Simulation summary

hydroxylated α-Al2O3(0001) surface with 15.3 bridging OH groups per nm², F atom (bonded to Si; accepting 2 H bonds from O; one of 4 alike) of intact adsorbed SiF4, adsorbate coverage of 0.73 per nm²
functional: r2SCAN ΔSCF on r2SCAN+rVV10 geometries
remark: its lab check passed, but had no case like this; a bond of the surface opens
F 1s core-electron binding energy (CEBE) from the adsorbate-free substrate's vacuum level on a scale anchored to one measured line: 690.19 eV

amorphous SiO2 with 4.1 OH groups/nm², F atom (in F5W; bonded to W; one of 5 alike) of reacted WF6 (split into F5W (on O) and F (on Si)), adsorbate coverage of 0.69 per nm²
functional: r2SCAN ΔSCF on r2SCAN+rVV10 geometries
remark: its lab check passed, but had no case like this; one small patch, and a learned potential made the glass; the surface is metastable, as it has a lower form; other products may be lower; less sure, as electrons probably drifted into a level that the hole pulls down
F 1s core-electron binding energy (CEBE) from the adsorbate-free substrate's vacuum level on a scale anchored to one measured line: 692.14 eV

OH-terminated anatase TiO2(001) (4.7 terminal OH nm⁻²), F atom (in F5Mo; bonded to Mo, and to Ti of the surface; F-Mo 2.21 Å, F-surface Ti 1.92 Å) of reacted MoF6 (split into F5MoO (with O from the slab, on Ti) and F (on Ti)), adsorbate coverage of 0.78 per nm²
functional: HSE06 ΔSCF on r2SCAN+rVV10 geometries
remark: its lab check passed, but had no case like this; the real surface's full reconstruction is left out; other products may be lower
F 1s core-electron binding energy (CEBE) from the adsorbate-free substrate's vacuum level on a scale anchored to one measured line: 690.87 eV

TiN(001)/monoclinic HfO2(010)/TiN(001) capacitor, added F atom (bonded to 2 Hf at 2.06 to 2.26 Å and 1 Ti at 2.16 Å; 2.0 Å into the monoclinic HfO2(010) from the electrode's outer plane) at interstitial F (2.0 Å into the monoclinic HfO2(010) from the electrode's outer plane) in a stack
functional: LAK ΔSCF on r2SCAN geometries
remark: atoms' shifts narrowly missed their lab check; one small model of the interface; the stack has a lower, rebuilt form; includes a wider rearrangement of the stack; atoms move off their sites; the oxide's binding energies are probably too high
F 1s core-electron binding energy (CEBE) from the Fermi level, with one-line calibration to experiment: 687.24 eV